{"formula": "Cs2Fe2TiO5", "sg": "P-421m", "xc": "r2SCAN+U", "mass density [g/cc]": 3.97, "energy above the lowest-energy combination of other phases [meV atom⁻¹]": 63}
{"formula": "Na3CuC4", "sg": "R3m", "xc": "DFT-r2SCAN", "ion-clamped dielectric constant (r²SCAN)": 2.82}
{"formula": "Rb2SrWO5", "sg": "Cmcm", "xc": "DFT-PBEsol", "calculated E_gap [eV]": 3.08}
{"formula": "Cs3AuPbGe3", "sg": "Pmn21", "xc": "r2SCAN+rVV10", "G [GPa]": 9, "Young modulus [GPa]": 23}
{"formula": "Mn2FeH6", "sg": "Fm-3m", "xc": "DFT-r2SCAN", "volume [Å^3/atom]": 6.8}
{"formula": "UVSe3", "sg": "Pnma", "xc": "DFT-r2SCAN", "volume [Å^3/atom]": 22.6}
{"formula": "germane", "sg": "P-43m", "xc": "r2SCAN+D4", "mass density [g/cc]": 1.65}
{"formula": "KCuMnSe2", "sg": "Cccm", "xc": "DFT-PBE", "net magnetization [μ_B/atom]": 0.00}
{"formula": "PtSnBr6Cl2", "sg": "P1", "xc": "DFT-HSE06", "calculated minimum direct band gap [eV]": 2.32}
{"formula": "RbPaSe3", "sg": "Pnma", "xc": "DFT-r2SCAN", "mass density [g/cc]": 5.60, "cohesive energy (E_coh) [eV atom⁻¹]": 4.56}
{"formula": "Pb2Nb3O9", "sg": "P4/mmm", "xc": "DFT-r2SCAN", "mass density [g/cc]": 7.22, "energy above the lowest-energy combination of other phases [meV atom⁻¹]": 63, "cohesive energy (E_coh) [eV atom⁻¹]": 6.06, "DOS at E_F [per eV per atom]": 0.25}
{"formula": "calcium carbonate", "sg": "P212121", "xc": "DFT-HSE06", "calculated E_gap [eV]": 7.09}
{"formula": "kappa-Fe3AlC", "sg": "Pm-3m", "xc": "DFT-PBE", "mass density [g/cc]": 6.51, "energy above the lowest-energy combination of other phases [meV atom⁻¹]": -14, "cohesive energy (E_coh) [eV atom⁻¹]": 5.37, "DOS at E_F [per eV per atom]": 0.92}
{"formula": "V2CN", "sg": "P63/mmc", "xc": "DFT-r2SCAN", "net magnetization [μ_B/atom]": 0.00}
{"formula": "LiCa2Ag", "sg": "Fm-3m", "xc": "DFT-PBE", "net magnetization [μ_B/atom]": 0.00}
{"formula": "NaCo2O3(OH)", "sg": "P21/m", "xc": "DFT-r2SCAN", "volume [Å^3/atom]": 8.5}